First-principles data

antiperovskite Ca₃SnO (No. 221), point defect P_Sn, on 1 of 8 sublattice sites
functional: N12
remark: doubtful
net spin magnetization integrated over the cell: 0.000 μ_B
largest on-site spin moment: 0.000 μ_B

Sn₃PtS₅Se₃ (No. 6), point defect P_S (site 1 of 5), on 1 of 10 sublattice sites
functional: r²SCAN+D3(BJ)
remark: doubtful: the moment doesn't fit the electron count, so bands are partly filled on this k-mesh
net spin magnetization integrated over the cell: 0.852 μ_B
largest on-site spin moment: 0.331 μ_B

In₅Ga₂As₇ (No. 160), point defect Ge_Ga (site 1 of 2), 25% Ge doping
functional: r²SCAN+rVV10
remark: doubtful
net spin magnetization integrated over the cell: 0.107 μ_B
largest on-site spin moment: 0.026 μ_B

ScAgSnS₄ (No. 74), point defect Bi_Sn, on 1 of 4 sublattice sites
functional: r²SCAN+D3(BJ)-ATM
remark: doubtful
net spin magnetization integrated over the cell: 0.000 μ_B
largest on-site spin moment: 0.000 μ_B

SrSc₂TiO₆ (No. 31), point defect Hᵢ×, calculated in a cell of 40 atoms
functional: SOGGA
net spin magnetization integrated over the cell: 1 μ_B
largest on-site spin moment: 0.649 μ_B

V₂Si₂O₇ (No. 227), point defect Cl_O (next to 2 Si), on 1 of 28 sublattice sites
functional: r²SCAN
net spin magnetization integrated over the cell: 17 μ_B
largest on-site spin moment: 1.965 μ_B

InGaZnO4 (R3m), Se substituting for Ga, 1 in 4
functional: TM
net spin magnetization integrated over the cell: 0.999 μ_B
largest on-site spin moment: 0.405 μ_B

PbCo₂F₆ (No. 162), point defect Pb_Co×, calculated in a cell of 27 atoms
functional: B1WC
net spin magnetization integrated over the cell: 15 μ_B
largest on-site spin moment: 2.730 μ_B

PdCuGaO₄ (No. 74), point defect V_Pd×, calculated in a cell of 28 atoms
functional: LDA
net spin magnetization integrated over the cell: 3.979 μ_B
largest on-site spin moment: 0.491 μ_B

ordered HfSe₁.₅Te₀.₅ (No. 10), point defect V_Se× (site 3 of 3), calculated in a cell of 24 atoms
functional: r²SCAN+D3(BJ)
remark: doubtful: the moment doesn't fit the electron count, so bands are partly filled on this k-mesh
net spin magnetization integrated over the cell: 1.704 μ_B
largest on-site spin moment: 0.209 μ_B

AgSeF₅ (No. 9), point defect Se_Ag×, calculated in a cell of 28 atoms
functional: r²SCAN
net spin magnetization integrated over the cell: 3 μ_B
largest on-site spin moment: 1.718 μ_B

CoAg₃C₆N₆ (No. 162), point defect N_C×, calculated in a cell of 32 atoms
functional: r²SCAN+rVV10
net spin magnetization integrated over the cell: 1 μ_B
largest on-site spin moment: 0.666 μ_B